crystal, space group, case, theory, remark, result
LiCaSi2, Pnma, "r2SCAN structure, axes b < a < c", LAK + Boltzmann transport with a constant mean free path, not checked against measurements, "transverse orbital magnetoresistance Δρ/ρ (averaged over three axes, with field times mean free path at 100 T nm) 0.55 %; transverse orbital magnetoresistance Δρ/ρ (averaged over three axes, with field times mean free path at 1000 T nm) 23 %; longitudinal orbital magnetoresistance Δρ/ρ (averaged over three axes, with field times mean free path at 100 T nm) 0.19 %; longitudinal orbital magnetoresistance Δρ/ρ (averaged over three axes, with field times mean free path at 1000 T nm) 5.3 %"
Cu(hfac)(vtms) adsorbed on Cu(111), -, "hfac: hexafluoroacetylacetonate, vtms: vinyltrimethylsilane, SiC5H12", RPBE//rev-vdW-DF2, the same calculation in rev-vdW-DF2 missed its lab check, "adsorption energy (negative if bound) 0.81 eV; formation energy (against Cu(s), CH4(g), SiH4(g), H2O(g), HF(g) and H2(g)) 15.94 eV"
bare W(110), -, "reaction HfCp(NMe2)3 → C11H22HfN3* + H* (by C-H scission; HfCp(NMe2)3 = (cyclopentadienyl)tris(dimethylamido)hafnium) at a full inhibitor layer of butanal (bound by butanal → C4H7O* + ½ H2; 4.0 per nm²), 1.48 nm² cell, gas at 10 Pa", transition-state theory on optB88-vdW//r2SCAN+rVV10, "not checked against measurements; a product has no bond to the surface, and might desorb; assumes that the H is carried off; with estimated vibrations", "log10 of the net rate per site in s⁻¹, ignoring competing reactions (150 °C) -20.2; log10 of the net rate per site in s⁻¹, ignoring competing reactions (250 °C) -17.7; log10 of the net rate per site in s⁻¹, ignoring competing reactions (350 °C) -16.0"
In2O3 (Ia-3) with Sb on 6.25% of the In sites (1.9×10²¹ cm⁻³), -, "periodic array of neutral dopants, site beside 6 O, at the undoped r2SCAN lattice, no spin-orbit coupling", r2SCAN, not checked against measurements, shift of the valence band edge on doping (aligned at the host's cores) -0.070 eV; spectral weight kept by the valence band edge 95 %; share of the valence band edge on Sb 0.3 %